Within r2SCAN meta-GGA, MnFe5Al6 in Cmmm is found to have a D_calc of 5.30 g/cc, a signed distance to the hull of all other phases (positive above) of -9 meV/atom, a cohesive energy of 4.28 eV per atom and a DOS(E_F) of 0.35 per eV per atom.
Within r2SCAN meta-GGA, D03-ordered CoFe₃ is found to have a D_calc of 8.22 g/cc, a signed distance to the hull of all other phases (positive above) of 17 meV/atom, a cohesive energy of 4.79 eV per atom and a DOS(E_F) of 0.32 per eV per atom.
cubic intermetallic ZrIr₂Zn in Fm3̄m, no. 225 was studied in r2SCAN meta-GGA, where its D_calc equals 14.36 g/cc, its cohesive energy equals 6.09 eV per atom and its DOS(E_F) equals 0.075 per eV per atom.
Within r2SCAN meta-GGA, ZnAl2GeN4 in Pmn21 is found to have a D_calc of 4.73 g/cc, a signed distance to the hull of all other phases (positive above) of -3 meV/atom and a cohesive energy of 4.95 eV per atom.
Within r2SCAN meta-GGA, orthorhombic intermetallic SrNi₁₀Bi₆ in Pnma, no. 62 is found to have a D_calc of 10.03 g/cc, a signed distance to the hull of all other phases (positive above) of 198 meV/atom, a cohesive energy of 3.57 eV per atom and a DOS(E_F) of 0.65 per eV per atom.
monoclinic Y₇FeAl₂₄O₄₈ (yttrium iron aluminum oxide) in C2, no. 5 was studied in r2SCAN meta-GGA, where its D_calc equals 4.10 g/cc, its signed distance to the hull of all other phases (positive above) equals 59 meV/atom and its cohesive energy equals 6.56 eV per atom.
Within r²SCAN+U, trigonal BaSrFe₄O₈ (barium strontium iron oxide) in P3̄1m, no. 162 is found to have a D_calc of 4.59 g/cc and a signed distance to the hull of all other phases (positive above) of -4 meV/atom.
Within r2SCAN meta-GGA, cubic intermetallic Sc₄Ni₃Ir in Im3̄m, no. 229 is found to have a D_calc of 7.15 g/cc, a signed distance to the hull of all other phases (positive above) of 8 meV/atom, a cohesive energy of 5.29 eV per atom and a DOS(E_F) of 0.60 per eV per atom.
Mg7Ga in P-6m2 was studied in r2SCAN meta-GGA, where its D_calc equals 2.29 g/cc, its signed distance to the hull of all other phases (positive above) equals 48 meV/atom, its cohesive energy equals 1.87 eV per atom and its DOS(E_F) equals 0.33 per eV per atom.
MgTaPt6 in P4/mmm was studied in r2SCAN meta-GGA, where its D_calc equals 18.57 g/cc, its signed distance to the hull of all other phases (positive above) equals -34 meV/atom, its cohesive energy equals 6.24 eV per atom and its DOS(E_F) equals 0.48 per eV per atom.
Within r2SCAN meta-GGA, tetragonal intermetallic La₃ZrIn₁₂ in P4/mmm, no. 123 is found to have a D_calc of 7.57 g/cc, a signed distance to the hull of all other phases (positive above) of 17 meV/atom, a cohesive energy of 3.41 eV per atom and a DOS(E_F) of 0.44 per eV per atom.
Within r²SCANh, trigonal Cu₁₂SbO₁₆P₃ in P3m1, no. 156 is found to have a D_calc of 5.42 g/cc and a signed distance to the hull of all other phases (positive above) of 160 meV/atom.